compound & system & method & remark & thermochemical threshold energy at 0 K [eV] \\
\hline
the gas-phase dissociative ionization e⁻ + HfCl3(OAc) → HfCl3⁺ + OAc + 2 e⁻ & - & r2SCAN-D4//ωB97X-D3(BJ) & not checked against measurements & 13.12 \\
gas-phase dissociative electron attachment e⁻ + Ir(EtCp)(C2H4) → Ir(EtCp)⁻ + C2H4 & - & ωB97M-V//ωB97X-D3(BJ) & not checked against measurements & 1.88 \\
gas-phase dissociative electron attachment e⁻ + AuMe(CNMe) → AuMe + CNMe⁻ (as loosely held pieces) & CNMe: methyl isocyanide & ωB97M-V//ωB97X-D3(BJ) & not checked against measurements & 2.05 \\
the gas-phase ion-pair formation e⁻ + SnBr2I → SnBrI⁺ + Br⁻ + e⁻ & - & r2SCAN-D4//ωB97X-D3(BJ) & not checked against measurements & 7.35 \\
the gas-phase dissociative electron attachment e⁻ + (SiMe2O)3 → C6H17O3Si3 (SMILES [CH2][Si]1(C)O[Si](C)(C)O[Si](C)(C)O1) + H⁻ & parent molecule: hexamethylcyclotrisiloxane & ωB97M-V//ωB97X-D3(BJ) & not checked against measurements & 3.58 \\
gas-phase dissociative electron attachment e⁻ + HNEt2 → CH3CH2NHCH2⁻ + CH3 & parent molecule: diethylamine & PBE0-D3(BJ)//ωB97X-D3(BJ) & not checked against measurements & 3.87 \\
gas-phase dissociative ionization e⁻ + ZnMe(dmae) → ZnMe + dmae⁺ (rearranged) + 2 e⁻ & dmae: 2-dimethylaminoethoxo & B2GP-PLYP-D3(BJ)//ωB97X-D3(BJ) & not checked against measurements & 9.05 \\
process e⁻ + Sn(SiH$_3$)$_3$ → Sn(SiH$_3$)$_2$⁻ + SiH$_3$ (DEA, gas phase) & - & r2SCAN-D4//ωB97X-D3(BJ) & not checked against measurements & -0.09 \\
gas-phase dissociative ionization e⁻ + Zn(Me-amd)2 → Zn(Me-amd) + Me-amd⁺ (rearranged) + 2 e⁻ & Me-amd: N,N'-dimethylacetamidinato & r2SCAN-D4//ωB97X-D3(BJ) & not checked against measurements & 11.75 \\
B⁺ + AsH$_3$ + 2e⁻ product channel in the electron ionization of gas-phase B(AsH$_3$) & - & CCSD(T)//ωB97X-D3(BJ) & not checked against measurements & 8.41 \\
the gas-phase dissociative electron attachment e⁻ + La(iPrCp)3 → La(iPrCp)2⁻ + iPrCp & - & B2GP-PLYP-D3(BJ)//ωB97X-D3(BJ) & not checked against measurements; a ground state's spin is unsure & 4.15 \\
IrHF$_2$⁺ formation from gas-phase IrH$_2$F$_2$ (e⁻ + IrH$_2$F$_2$ → IrHF$_2$⁺ + H + 2e⁻) & - & CCSD(T)//ωB97X-D3(BJ) & not checked against measurements & 13.00 \\